Calculated properties

With PBEsol, we obtain for Sr2As2O2TeSe2 [C2/m] a compression modulus of 32 GPa. Calculations on MoPt2Co [P4/mmm] with PBEsol yield a compression modulus of 271 GPa. Calculations on CdZn5STe4Se [Cm] with Stillinger-Weber (force field) yield a compression modulus of 68 GPa. With MACE-MPA-0+D3(BJ) (machine-learned potential), we obtain for Sb4Se4ICl3 [Cm] a compression modulus of 18 GPa. With HSE06, we obtain for CaYB4 [P6/mmm] a compression modulus of 145 GPa. Calculations on ZnYScAl [F-43m] with HISS yield a compression modulus of 74 GPa. With PET-OMAD-S (machine-learned potential), we obtain for La2PtPb3 [Imm2] a compression modulus of 47 GPa. With PET-OMAD-S (machine-learned potential), we obtain for cotunnite (PbCl2) [Pnma] (at 8 gigapascals) a compression modulus of 75 GPa. When PbCl2 (orthorhombic, Pnma) at ambient pressure is measured, the bulk modulus is 28.94 GPa (single crystal, 298 K, adiabatic, Hill average from single-crystal elastic constants, Brillouin scattering).